Simulation summary

Compound; Space group; Theory; Energy loss at the strongest EEL peak by time-dependent density functional theory [eV]
Sc2AlB6; Pbam; time-dependent r2SCAN; 21.5